Calculated properties

Compound; Space group; System; Method; Remark; Result
MgZn₄S₃Te₂; #8; neutral copper interstitial, supercell size: 30 atoms; PBE0; -; "theoretical largest energy gap near the Fermi level 1.030 eV; theoretical gap between the highest occupied and lowest unoccupied levels 0.000 eV"
silver tin telluride (Ag₂SnTe₃); #43; substitutional bismuth on the tellurium site (site 1 of 3), on 1 of 12 sublattice sites; r2SCAN+D3(BJ); -; energy of substitution 0.73 eV
lithium copper aluminum selenide (LiCuAl₂Se₄); #82; neutral lithium monovacancy, supercell size: 64 atoms; r2SCAN+D3(BJ); doubtful: the moment doesn't fit the electron count, so bands are partly filled on this k-mesh; "total spin magnetic moment of the cell 0.751 Bohr magnetons; max. atomic spin moment ms 0.081 Bohr magnetons"
barium gold phosphide (Ba₂AuP); -; (110) film, ~8 Å thick, indexed on the ordered crystal's axes; DFT-HSE06; -; theoretical band gap 0.64 eV
cobalt hafnium silicide (Co₂HfSi₂); #139; -; LAK; -; N(E) within ~0.4 eV of EF 0.425 states/eV per atom
Sn2Pb3Se5S; C2/m; -; PET-MAD-S 1.6 (machine-learned potential); -; ΔEf -0.51 eV per atom
zirconium platinum germanide (Zr₂PtGe₂); #127; (100) facet, 6.5 Å thick film; DFT-PBEsol; -; electron affinity χ 3.61 eV
Y-Ru-Cu compound YRuCu; #12; substitutional titanium on the yttrium site, on 1 of 12 sublattice sites; DFT-PBEsol; -; energy of substitution 0.79 eV
magnesium cadmium titanium nitride (Mg₃CdTi₄N₈); #1; -; DFT-HSE06; -; "mass per unit volume 4.003 g/cc; nearest-neighbor distance averaged over all atoms 1.963 angstrom; unit-cell edge length a 5.200 angstrom; b lattice parameter 5.768 angstrom; unit-cell parameter c 6.762 angstrom; avg. distance from Cd to its 4 NNs 2.248 angstrom"
hafnium molybdenum carbide (Hf₂Mo₂C₃); #2; neutral hafnium self-interstitial, supercell size: 35 atoms; DFT-PBEsol; -; N(E) within ~0.4 eV of EF 0.387 states/eV per atom
Zn₃S₂Te; #156; -; DFT-HSE06; -; "theoretical largest energy gap near the Fermi level 1.264 eV; theoretical gap between the highest occupied and lowest unoccupied levels 1.264 eV"
PbSe (lead selenide); #194; (101̄0) facet, 3.6 Å thick film; DFT (LDA); -; E_vac − EF 4.73 eV